crystal  space group  case  functional  remark  result
Ag2MgSnS4  P-42m, #111  -  DFT (r2SCAN)  -  modulus of rigidity (G) 15 GPa; Young's modulus 42 GPa
AuPO4  C2/c, #15  -  DFT (r2SCAN)  -  modulus of rigidity (G) 19 GPa; Young's modulus 47 GPa
Ba2ZnTeO6  Fm-3m, #225  -  DFT (r2SCAN)  -  volume per atom 13.5 A^3/atom
Fe2Co3Al  P-3m1, #164  double counting: fixed, bands: r2scan, kelvin: 600  r²SCAN+DMFT at 600 K with a fixed double counting  -  proportion of states on the magnetic ions at the poorer edge of the DMFT band gap, defined as 0 if the gap is absent or set by a broad band 0.00 %; DMFT average long-lived local moment per Fe atom 2.49 μ_B
BiMg2O4  Fd-3m, #227  -  DFT (r2SCAN)  -  modulus of rigidity (G) 44 GPa; Young's modulus 119 GPa
ErMn2Ge2  I4/mmm, #139  -  DFT (r2SCAN)  4f moments left out  net magnetization 0.00 Bohr magnetons per atom
Sr2Sc2(B2O5)(BO3)2  P-1, #2  -  DFT (r2SCAN)  -  modulus of rigidity (G) 53 GPa; Young's modulus 137 GPa
NbCoAl  Cmcm, #63  -  DFT-PBEsol  -  D_calc 7.26 g/cm3; signed distance to the hull of all other phases (positive above) 46 meV per atom; DOS(E_F) 1.22 per eV per atom
BaSrAuN(11-20) surface  R3m, #160  -  DFT (r2SCAN)  -  surface energy σ 0.61 J/m^2
BaSr2(PO4)2  R-3m  -  G0W0 with the Bethe-Salpeter equation (from r²SCAN)  estimated for the indirect exciton, with the direct one at 7.96 eV  theoretical optical bandgap at the G0W0/BSE level 7.78 eV
Co3Al2Ge2(010) surface  Immm, #71  -  DFT (r2SCAN)  -  surface energy σ 1.57 J/m^2
NbNi2Se3(10-1) surface  P2_1/m, #11  no spin  DFT (r2SCAN)  -  work function φ 5.11 eV
CrB-type NbB  -  -  DFT (r2SCAN)  -  E_form -0.85 eV/atom
PrPdBi  F-43m  -  DFT (r2SCAN)  -  D_calc 9.41 g/cm3; signed distance to the hull of all other phases (positive above) -118 meV per atom
ordered AlSb0.5P0.5  P-4m2, #115  -  DFT (r2SCAN)  -  modulus of rigidity (G) 40 GPa; Young's modulus 102 GPa
Ga2SnTe  I-42d, #122  -  hybrid DFT (HSE06)  -  theoretical bandgap 0.57 eV
Ti3NbIn2N2  P3m1  -  DFT-PBEsol  -  K_0 155 GPa
La3MnFeSe7  P63  -  DFT (r2SCAN)  -  modulus of rigidity (G) 23 GPa; Young's modulus 60 GPa
Ti2PbC  P63/mmc  -  the RPA on formation and cohesion (on r²SCAN's orbitals)  from hcp Ti  E_f (RPA) -0.633 eV/atom
ordered CoGa0.5Al0.5(001) surface  P4/mmm, #123  -  DFT (r2SCAN)  -  work function φ 4.52 eV
CdI2-type ZrSe2  -  -  r²SCAN+rVV10  -  K_0 34 GPa
Mg4TeSe3  Pmn21  -  r²SCAN+rVV10  -  net magnetization 0.00 Bohr magnetons per atom
TeCl  C2/m, #12  -  r²SCAN+rVV10  -  volume per atom 29.4 A^3/atom
CdBeO2  I-42d, #122  -  the Wannier-Mott model (on r²SCAN's masses and permittivity)  by the Wannier-Mott model  theoretical E_b of the optical-gap exciton 0.18 eV